Calculated properties

## interstitial O2 molecule in amorphous In-Ga-Zn oxide (In:Ga:Zn = 1:2:1), mean over sites beside voids
hybrid DFT (HSE06) results
remark: a learned potential made the glass; not checked against measurements; it may sooner change its charge at most sites; a lower hop is often missed; one hop doesn't show how mobile it is; the sites that gave a value needn't be typical
lowest barrier for an elementary O2 migration step at charge 0: 2.17 eV

## monoclinic Ga2O3, In_Ga-Ca_Ga pair, charge 0, spin 1/2, on the Ga site with 6 O at a mean 2.00 Å and the Ga site with 6 O at a mean 2.00 Å, about C1 symmetry, nucleus: In with 6 O at 2.08 to 2.21 Å, part of the defect, 5.03 Å from the atom with the most spin
DD-PBE0 on HSE06 geometries results
remark: the isotropic part lacks core polarization
Fermi contact hyperfine parameter a of ¹¹⁵In: -2.37 MHz
¹¹⁵In anisotropic HF coupling A_aniso (A∥ = A_iso + 2A_aniso): 0.23 MHz

## amorphous ternary oxide containing indium and gallium in a mole ratio of 3 to 1, In atom (bonded to 5 O and 1 H; to 6 O without the defect; 2.26 Å from the defect) at an O vacancy holding one H (charge +1; as H on metal; the missing O was bonded to 4 In; nearest metals In at 1.9 Å, In at 2.3 Å, In at 2.6 Å, In at 2.8 Å and In at 3.3 Å)
HSE06 on r2SCAN geometries results
remark: such values missed their lab check, which had only other elements; a learned potential made the glass; the sign means little, as η is near 1
indium-115 quadrupolar coupling C_Q: -280 MHz

## non-crystalline In–Ga–Zn oxide with [In]:[Ga]:[Zn] = 3:1:1, O atom (bonded to 3 In and 1 Ga; 3.90 Å from the defect) at interstitial H (charge +1; as a hydroxyl; nearest metals Zn at 2.3 Å, In at 2.6 Å, In at 2.6 Å, In at 2.6 Å and In at 3.0 Å)
DFT (r2SCAN) results
remark: not checked against measurements; a learned potential made the glass; the structure isn't a minimum in HSE06; includes a lasting rearrangement of the glass; without the cell's charged background, about 0.2 eV higher per unit of positive charge; with the core hole its sign may differ
ΔE_B(O 1s, initial state) with respect to the pristine-film O average: 0.39 eV
initial-state ΔBE(O 1s) vs. the same atom without the defect: 0.13 eV

## the reaction Rh(cod)(Cp)* → Rh(Cp)* + cod* on Rh(211) precovered with 1.1 (Cp) per nm², 1.78 nm² cell, cod: 1,5-cyclooctadiene
r2SCAN+rVV10//rev-vdW-DF2 results
remark: the same calculation in rev-vdW-DF2 missed its lab check on clean surfaces' barriers; DFT didn't follow the whole path; the slab's lower magnetic state isn't used
apparent activation energy relative to the gas-phase reactant: -2.65 eV

## a-SiO2 (4.1 OH/nm²), band of the bend of OH bonded to Si (mixed with the Si-O stretch of OH bonded to Si; the 2nd highest in wavenumber of 3 such; one mode per cell) at the reacting site before the step O-H* + (O)2Hf(NEtMe)2* → (O)3Hf(NEtMe)* + HNEtMe (earlier: Hf(NEtMe)4 binds at O-H and loses NEtMe as HNEtMe, then the grafted group loses NEtMe as HNEtMe to another O-H), slab model with a cell area of 1.5 nm²
DFT (PBEsol) results
remark: not checked against measurements; one small patch, and a learned potential made the glass; rough, from few k-points
I_IR per cell (in-plane, x + y): 35 km/mol

## 4H-SiC [P63mc], Al on Si's site next to Al on Si's site, on the quasi-cubic site of Si and the quasi-cubic site of Si, net spin 2 μB at charge 0 and 1 μB at charge -1, in a metastable form at charge -1
DD-r2SCAN results
remark: the spin is unsure; from an extrapolated curve; such barriers missed their lab check, and real ones can be far lower
classical hole capture barrier at charge -1 from the configuration coordinate diagram: 0.04 eV

## MgO(100) surface without adsorbates, reaction WF6 → WF5* + F* (dissociative adsorption), 1.41 nm² simulation cell
transition-state theory on r2SCAN+rVV10 results
remark: this method missed its lab check on barriers
log10 of the rate coefficient in s⁻¹ for crossing the barrier out of the adsorbed state at 100 °C: -5.1
log10 of the rate coefficient in s⁻¹ for crossing the barrier out of the adsorbed state at 200 °C: -1.2
log10 of the rate coefficient in s⁻¹ for crossing the barrier out of the adsorbed state at 300 °C: 1.4
log10 of the rate coefficient in s⁻¹ for crossing the barrier out of the adsorbed state at 400 °C: 3.2

## O vacancy with added NH near the interface of SiO2 on Si(001) (model 2), 0.2 angstroms inside the SiO2 (amorphous) from interface 1
DFT (r2SCAN) results
remark: one site in one model; not checked against measurements
binding energy (positive if bound) relative to a free NH radical, charge 0 before and after: 6.37 eV
E_bind (> 0 for bound) with respect to free NH•, E_F at VBM(Si): 6.37 eV
NH-radical binding energy, positive if bound, Fermi level at the gap center of Si: 6.37 eV
binding energy of NH relative to the free radical (positive = bound), Fermi energy at the Si conduction band edge: 6.37 eV

## an O vacancy in amorphous In-W-Zn oxide (In:W:Zn = 3:1:2), mean over sites, Fermi level at the conduction band minimum, against ½O2
hybrid DFT (HSE06) results
remark: a learned potential made the glass; not checked against measurements; single trapped electrons weren't searched, and may be lower in hybrids
formation energy at charge +2: 3.78 eV

## W [Pm-3n], Y in solid solution
optB86b-vdW on r2SCAN geometries results
remark: the same calculation in r2SCAN missed its lab check on differences between solutes
equilibrium E_a for diffusion via vacancies, from the ground-state site: 5.70 eV

## MoP [P-6m2], Ge_i
optB86b-vdW on r2SCAN geometries results
remark: not checked against measurements; it pushes an atom of P off its site
E_sol(Ge) vs. bulk Ge: 5.72 eV